In5GaAl2O12 [P1], +1% biaxial strain in the (100) plane by r²SCAN → computed energy gap 2.4 eV
VIrSb [F-43m], at 2.5 GPa by TASK → computed energy gap 0.0 eV
Hg4CdS5 [R3m], on the lattice of Hg4ZnS5 by PBEsol → computed energy gap 0.0 eV
SnCl3Br [Pmn21], at 1.5 GPa by LDA → computed energy gap 2.6 eV
Al2BPAs2 [P3m1], at 6 GPa by LDA → computed energy gap 0.5 eV
Ge3SiC4 [P-6m2] by HSE06 → computed energy gap 2.3 eV
Ti8CO [Fm-3m] by HSE06 → computed energy gap 0.0 eV
infinite-layer SrCuO2 [P4/mmm], +1.2% uniaxial strain along [110] by PBEsol+DMFT → computed energy gap 0.0 eV [observed: unstrained SrCuO2 (phase not stated): optical gap = 1.8 eV]
Cu3AsSe3S [R3m], at 4 GPa by revTPSS → computed energy gap 0.0 eV
SrMgIrGa [R3m] by HSE06 → computed energy gap 0.0 eV
NaAlS2 [I-42d] by TASK → computed energy gap 5.8 eV
In3Ga3P4Sb2 [P3m1], +3% shear strain between [11-20] and [1-100] by LDA → computed energy gap 0.0 eV
Ga4SnAs2Se [I-42m] by GW (G0W0 from HSE06) → computed energy gap 1.1 eV
stannite copper cadmium germanium selenide, -0.8% uniaxial strain along [100] by r²SCAN+D3(BJ)-ATM → computed energy gap 0.2 eV [observed: unstrained Cu2CdGeSe4 (α, stannite type, I-42m): band gap = 1.2 eV]
Y2ZnIn [Fm-3m], +0.5% biaxial strain in the (110) plane by HSE06 → computed energy gap 0.0 eV
Mg2ScAg [P4mm] by r²SCAN+SOC → computed energy gap 0.0 eV